| formula | theory | remark | n-type SBH [eV] | p-type SBH [eV] |
|---|---|---|---|---|
| YIn3 on In2AsP(001) | r²SCAN with HSE06 band edges | this method failed its lab check | -0.39 | 1.14 |